Calculated properties

We ran ωB97M-V//r2SCAN+rVV10 on the reaction AlCl3(py)* + 3 H* (on O) → Al vacancy holding 3 H + AlCl3(py)(g) (py = pyridine) at a top Al atom (originally bonded to 3 O) on unmodified α-Al2O3(0001) surface (1.37 nm^2 surface supercell) (remark: not checked against measurements; a state may be metastable) and found that its desorption energy of the etch product is 2.43 eV.